Simulation summary

low-cristobalite SiO$_2$(101) carrying 4.9 single (Q³) SiOH groups per 100 Å², reaction O-ZrCl3* + H → O-ZrCl2* + HCl (ligand's removal by a hydrogen atom; following O-H* + ZrCl4 → O-ZrCl3* + HCl; the grafted Zr is bonded to one O and one OH of the surface), slab area 1.63 nm² per cell by r²SCAN+rVV10 => position of the slab's highest filled level on the vacuum scale prior to the reaction step -8.28 eV, position of the initial slab's lowest empty electronic state relative to E$_{vac}$ -3.47 eV, surface-normal dipole of the simulation cell at the TS minus that of the surface before reaction (positive outwards) 0.00 e Å
Si$_3$N$_4$ (amorphous, surface NH$_2$: 4.3 nm⁻², surface NH: 4.3 nm⁻²), etch step (*N)2(*NH)Si(NH2) + H2O(g) → (*N)2Si(NH2)(OH) + *NH2 (H2O breaking the Si-N back bond (to *NH)), Si site with initial Si-N bond lengths of 1.71, 1.71, 1.81 and 1.85 Å, cleavage of the 1.71 Å bond, 1.16 nm² surface cell by r²SCAN+rVV10 (remark: one patch of a glass that a learned potential made; one site of one small amorphous model; the surface is metastable, as it has a lower form) => vacuum-referenced highest occupied eigenvalue of the slab prior to the step -4.52 eV, lowest unoccupied orbital energy of the initial slab on the absolute vacuum scale -0.78 eV